Calculated properties

With HSE06, we obtain for Mo on Ti's site in rutile TiO2 (P42/mnm) (charge 0, spin 1, about C2h symmetry, nucleus: Mo with 6 O at 1.97 to 2.05 Å, part of the defect and with the most spin) (remark: transition-metal guests' couplings missed their lab check; the orbital term is left out, and may be large) an isotropic ⁹⁵Mo hyperfine coupling a of 78.4 MHz and an anisotropic ⁹⁵Mo hyperfine constant b (A∥ = a + 2b) of -15.8 MHz.